DFT results

RaYCuSe3 (Cmcm, no. 63); r2SCAN+rVV10; field gradient Vzz (Ra): -5.78 ×10²¹ V/m²; field gradient's asymmetry (Ra): 0.89; field gradient Vzz (Y): 1.43 ×10²¹ V/m²; field gradient's asymmetry (Y): 0.68; field gradient Vzz (Cu): -0.96 ×10²¹ V/m²; field gradient's asymmetry (Cu): 0.36
RaCe2Mn2O7 (I4/mmm, no. 139); r2SCAN+U; field gradient Vzz (Ra): 23.6 ×10²¹ V/m²; field gradient's asymmetry (Ra): 0.00; field gradient Vzz (Mn): 1.29 ×10²¹ V/m²; field gradient's asymmetry (Mn): 0.08; quadrupole coupling size (Mn): 10.3 MHz; highest NQR line (Mn): 3.07 MHz
RbSmS2 (R-3m); r2SCAN+rVV10; field gradient Vzz (Rb): -5.97 ×10²¹ V/m²; field gradient's asymmetry (Rb): 0.00; quadrupole coupling size (Rb): 19.3 MHz; highest NQR line (Rb): 9.64 MHz; field gradient Vzz (S): 0.015 ×10²¹ V/m²; field gradient's asymmetry (S): 0.00
(NH4)2CrO4 (C2/m, no. 12); r2SCAN+rVV10; field gradient Vzz (Cr): 0.83 ×10²¹ V/m²; field gradient's asymmetry (Cr): 0.50; quadrupole coupling size (Cr): 3.02 MHz; highest NQR line (Cr): 1.57 MHz
Ba2CoUO6 (Fm-3m, no. 225); r2SCAN+U; field gradient Vzz (Ba): 0.38 ×10²¹ V/m²; field gradient's asymmetry (Ba): 0.01; quadrupole coupling size (Ba): 2.17 MHz; highest NQR line (Ba): 1.09 MHz; field gradient Vzz (Co): 9.65 ×10²¹ V/m²; field gradient's asymmetry (Co): 0.00
Rh4Pd5Ge4 (I4/m); r²SCAN; field gradient Vzz (Rh): 2.02 ×10²¹ V/m²; field gradient's asymmetry (Rh): 0.22; field gradient Vzz (Ge): 7.76 ×10²¹ V/m²; field gradient's asymmetry (Ge): 0.32; quadrupole coupling size (Ge): 36.8 MHz; highest NQR line (Ge): 6.07 MHz
Al2SbTe4 (P4/nnc, no. 126); r2SCAN+rVV10; field gradient Vzz (Sb): -23.9 ×10²¹ V/m²; field gradient's asymmetry (Sb): 0.00; quadrupole coupling size (Sb): 314 MHz; highest NQR line (Sb): 94.2 MHz; field gradient Vzz (Te): -12.8 ×10²¹ V/m²; field gradient's asymmetry (Te): 0.40
ZrRhPdGa (I-4m2, no. 119); r²SCAN; field gradient Vzz (Zr): -0.80 ×10²¹ V/m²; field gradient's asymmetry (Zr): 0.00; quadrupole coupling size (Zr): 3.40 MHz; highest NQR line (Zr): 1.02 MHz; field gradient Vzz (Rh): -4.71 ×10²¹ V/m²; field gradient's asymmetry (Rh): 0.00